{"formula": "ZnPdGa2Te5", "sg": "P6_3/mmc", "xc": "r²SCAN+rVV10", "ΔHf [eV atom⁻¹]": -0.30}
{"formula": "Mn3P", "sg": "I4/mmm", "xc": "r²SCAN", "largest atom-resolved magnetic moment [μ_B]": 3.31, "saturation magnetic polarisation Js [T]": 0.34, "magnitude of the spin polarization at the Fermi level [%]": 35, "ferromagnetic stabilization energy relative to the lowest competing magnetic order [meV per magnetic atom]": -183}